First-principles data

compound; symmetry; functional; remark; result; expt.
WSe2 on HfNBr; -; HSE06 with r2SCAN's spin-orbit shift; -; "calculated band gap E_g of HfNBr 2.97 eV; calculated band gap E_g of WSe₂ 1.72 eV"; -
Pmmn Cu3Sn(001) on F-43m GaAs(100); -; r2SCAN+rVV10; -; shortest distance across the interface 2.35 Å; -
orthorhombic GdAlO₃(100) on a cubic Si(110) substrate, coincidence cell 2; -; r2SCAN+rVV10 with HSE06 band edges; 4f levels left out; "valence band step from Si to GdAlO₃ -4.62 eV; conduction band step from Si to GdAlO₃ 1.10 eV"; the interface of Si with GdAlO3 (hexagonal): conduction band offset = 2.1 eV (GdAlO3's edge is the higher, film, internal photoemission)
M'-type GdTaO₄(010) on top of monoclinic Zn₂V₂O₇(110); -; r2SCAN+rVV10; -; "W_sep 1.69 J/m^2; shortest distance across the interface 2.03 Å; interface dipole potential step ΔV -0.165 eV"; -
film of CoAl on CdZnTe₂(110); -; r²SCAN; -; interfacial energy 1.31 J/m^2; -
Fm-3m K2Se(110) on Pbca HfO2(010); -; r2SCAN+rVV10; -; "W_sep 0.856 J/m^2; shortest distance across the interface 2.45 Å; interface dipole potential step ΔV -2.32 eV"; -
Sc5GaTe4; R-3m; r2SCAN+rVV10; -; "ρ_calc 5.45 g/cm3; formation energy with respect to competing phases 56 meV per atom; E_coh per atom 4.60 eV/atom; density of states at the Fermi energy 0.59 per eV per atom"; -
body-centered cubic Li(111) on top of hexagonal Tb(0001); -; r2SCAN+rVV10; -; "W_sep 1.35 J/m^2; shortest distance across the interface 2.97 Å; contact potential difference V_CPD -0.472 eV"; -
rhombohedral ScBO₃(101̄4) on top of rhombohedral BaGeF₆(011̄2); -; r2SCAN+rVV10; -; "W_sep 0.883 J/m^2; shortest distance across the interface 2.18 Å; interface dipole potential step ΔV 0.512 eV"; -
tetragonal CaHCl(001) on a kesterite-type Cu₂ZnSnS₄(001) substrate, coincidence cell 2; -; r2SCAN+rVV10 with HSE06 band edges; -; "valence band step from Cu₂ZnSnS₄ to CaHCl -2.09 eV; conduction band step from Cu₂ZnSnS₄ to CaHCl 1.50 eV"; -
cubic ThN(100) on top of kesterite-type Cu₂ZnSnS₄(100); -; r2SCAN+rVV10; -; "shortest distance across the interface 2.83 Å; interface dipole potential step ΔV -1.59 eV"; -
orthorhombic Ag₂BaSnSe₄(010) on top of rhombohedral Ba₂NF(011̄2), coincidence cell 2; -; r2SCAN+rVV10; -; "W_sep 0.570 J/m^2; shortest distance across the interface 3.28 Å; interface dipole potential step ΔV 2.73 eV"; -
tetragonal MgSiAs₂(001) on a hexagonal MoTe₂(0001) substrate, coincidence cell 2; -; r2SCAN+rVV10 with HSE06 band edges; -; "valence band step from MoTe₂ to MgSiAs₂ -0.107 eV; conduction band step from MoTe₂ to MgSiAs₂ 0.441 eV"; -
tetragonal HfSiS(001) on top of cubic Cs₂TeCl₆(100), coincidence cell 3; -; r2SCAN+rVV10; this method failed a lab check: work of separation; W_sep 0.229 J/m^2; -
ZnPS3 on MoSeTe; -; HSE06 with r2SCAN's spin-orbit shift; -; "calculated band gap E_g of MoSeTe 1.59 eV; calculated band gap E_g of ZnPS₃ 3.43 eV"; -
C49 HfGe₂(010) on top of cubic TiN(100); -; r2SCAN+rVV10; -; "W_sep 1.71 J/m^2; shortest distance across the interface 2.12 Å; contact potential difference V_CPD 1.03 eV"; -
GaAs/In₀.₁₈₇₅Al₀.₀₆₂₅Ga₀.₇₅As₀.₆₂₅P₀.₃₇₅ heterojunction grown on GaAs(001); -; HSE06 with spin–orbit coupling; -; "conduction band step from GaAs to In₀.₁₈₇₅Al₀.₀₆₂₅Ga₀.₇₅As₀.₆₂₅P₀.₃₇₅ 0.0763 eV; valence band step from In₀.₁₈₇₅Al₀.₀₆₂₅Ga₀.₇₅As₀.₆₂₅P₀.₃₇₅ to GaAs 0.179 eV; calculated band gap E_g of GaAs 1.30 eV; calculated band gap E_g of In₀.₁₈₇₅Al₀.₀₆₂₅Ga₀.₇₅As₀.₆₂₅P₀.₃₇₅ 1.56 eV"; -
β-Al0.5Ga1.5O3/β-Al0.75In0.25GaO3 on β-Ga2O3(010); -; a dielectric-dependent hybrid with spin–orbit coupling; -; "conduction band step from β-Al₀.₅Ga₁.₅O₃ to β-Al₀.₇₅In₀.₂₅GaO₃ 0.0482 eV; calculated band gap E_g of β-Al₀.₅Ga₁.₅O₃ 5.44 eV; calculated band gap E_g of β-Al₀.₇₅In₀.₂₅GaO₃ 5.54 eV"; -
tetragonal Pt₂Si(100) on top of palmierite-type Ba₃V₂O₈(0001), coincidence cell 4; -; r2SCAN+rVV10; this method failed a lab check: work of separation; W_sep 0.391 J/m^2; -
Ibam Ba2ZnBi2(011) on R3m Sb2TeSe2(0001), fit 2; -; r2SCAN+rVV10 with HSE06 band edges; -; "valence band step from Sb₂TeSe₂ to Ba₂ZnBi₂ 1.37 eV; conduction band step from Sb₂TeSe₂ to Ba₂ZnBi₂ 0.896 eV"; -
cubic C(100) on top of orthorhombic Cs₂Se₃(010); -; r2SCAN+rVV10; -; "W_sep 0.349 J/m^2; shortest distance across the interface 3.21 Å; interface dipole potential step ΔV 1.57 eV"; -
monolayer BiITe stacked on monolayer BiOBr; -; HSE06 with r2SCAN's spin-orbit shift; -; "calculated band gap E_g of BiOBr 3.08 eV; calculated band gap E_g of BiITe 1.17 eV"; -
P4/nmm Ta2Se(001) on I-42d CuGaTe2(110); -; r2SCAN+rVV10; this method failed a lab check: work of separation; W_sep 0.264 J/m^2; -
orthorhombic Mo₂C(101) on top of t-HfO₂(101); -; r2SCAN+rVV10; this method failed a lab check: work of separation; W_sep 1.88 J/m^2; -